ZrMoNiSi₃ in Amm2, #38 | HSE06 hybrid DFT | density of states within about 0.2 eV of the Fermi energy: 0.285 states/eV per atom | Voigt–Reuss–Hill shear modulus: 80.10 GPa | Young's modulus (Voigt–Reuss–Hill average): 206.3 GPa | Poisson's ratio (Voigt–Reuss–Hill average): 0.288 | longitudinal wave speed cL in a polycrystal: 6.598 km s⁻¹ | speed of sound (shear waves, polycrystal): 3.603 km s⁻¹
SrAg2PbS4 in I-42m | DFT (PBEsol) | density of states within about 0.2 eV of the Fermi energy: 0.529 states/eV per atom | Voigt–Reuss–Hill shear modulus: 14.06 GPa | Young's modulus (Voigt–Reuss–Hill average): 38.68 GPa | Poisson's ratio (Voigt–Reuss–Hill average): 0.375
hexagonal niobium disilicide | WC | density of states within about 0.2 eV of the Fermi energy: 0.376 states/eV per atom
Ba₂TaSnO₆ in P4/mmm, #123 | r2SCAN-L | density of states within about 0.2 eV of the Fermi energy: 0.100 states/eV per atom
A15 trimolybdenum silicide in Pm3̄n, #223, keeping the Ti₃Si lattice | DFT (PBEsol) | density of states within about 0.2 eV of the Fermi energy: 0.518 states/eV per atom
SrPdAg4 in F-43m | DFT (PBEsol) | density of states within about 0.2 eV of the Fermi energy: 0.234 states/eV per atom | Voigt–Reuss–Hill shear modulus: 28.62 GPa | Young's modulus (Voigt–Reuss–Hill average): 77.40 GPa | elastic stiffness constant C11: 119.8 GPa | elastic stiffness constant C12: 71.24 GPa | elastic stiffness constant C44: 31.94 GPa
RuRhAl₂ in Fm3̄m, #225, keeping the RuNiAl₂ lattice | HSE06 hybrid DFT | density of states within about 0.2 eV of the Fermi energy: 0.188 states/eV per atom | mean Fermi speed: 11.80 10⁵ m/s
YCd2 in P6/mmm | AM05 | density of states within about 0.2 eV of the Fermi energy: 0.711 states/eV per atom | mean Fermi speed: 5.297 10⁵ m/s | Drude plasma energy ħω_p averaged over directions: 5.222 eV | intraband plasma energy for polarisation parallel to the basal plane: 4.557 eV | ħω_p,c: 6.346 eV | directionally averaged resistivity–mean free path product: 11.21 10⁻¹⁶ Ω m²